Calculated properties

formula; space group; theory; result
orthorhombic Ce4PtO9; Fmmm; HSE06; theoretical minimum direct band gap 2.09 eV
orthorhombic BaCuScTe3; Cmcm; HSE06; "theoretical minimum direct band gap 1.28 eV; theoretical electronic band gap Eg with SOC included 0.65 eV"
monoclinic Li3BiZn2O6; C2/m; HSE06; theoretical minimum direct band gap 3.25 eV
monoclinic Pb2Si2O7; C2; HSE06; theoretical minimum direct band gap 2.73 eV
K2Mg2Se2S; I-4m2; HSE06; "theoretical minimum direct band gap 2.83 eV; D_calc 2.79 g/cm^3"
rhombohedral UZnAsN; R-3m; HSE06; theoretical minimum direct band gap 0.76 eV
monoclinic ZnInAlO4; P2/m; HSE06; theoretical minimum direct band gap 3.99 eV
monoclinic BaCuN; C2/c; HSE06; theoretical minimum direct band gap 0.56 eV
orthorhombic Na2Si2Se5; Cmcm; HSE06; "theoretical minimum direct band gap 3.54 eV; theoretical electronic band gap Eg with SOC included 3.46 eV"
hexagonal BaTa2MoO6; P-62m; r2SCAN; theoretical minimum direct band gap 2.08 eV
monoclinic copper silver selenide; C2/m; HSE06; "theoretical minimum direct band gap 1.08 eV; theoretical electronic band gap Eg with SOC included 1.08 eV"
LiReO4; P42/nmc; HSE06; theoretical minimum direct band gap 5.60 eV